Q: What does DFT-HSE06 give for Mn<sub>4</sub>Ir<sub>2</sub>Rh<sub>4</sub>Pt<sub>2</sub>Al<sub>3</sub>Ga in Fmm2, no. 42 (remark: doubtful: it includes the strain energy of another functional's geometry)?
A: The mixing enthalpy with respect to P-4m2 Mn<sub>2</sub>IrRh<sub>2</sub>PtAl<sub>2</sub> and P-4m2 Mn<sub>2</sub>IrRh<sub>2</sub>PtGa<sub>2</sub> is -0.522 meV/atom.

Task: estimate the DFT-HSE06 result for Mn<sub>2</sub>IrRh<sub>2</sub>PtAlGa in I2<sub>1</sub>2<sub>1</sub>2<sub>1</sub>, no. 24 (remark: doubtful: it includes the strain energy of another functional's geometry).
Answer: mixing enthalpy with respect to P-4m2 Mn<sub>2</sub>IrRh<sub>2</sub>PtAl<sub>2</sub> and P-4m2 Mn<sub>2</sub>IrRh<sub>2</sub>PtGa<sub>2</sub> -0.631 meV/atom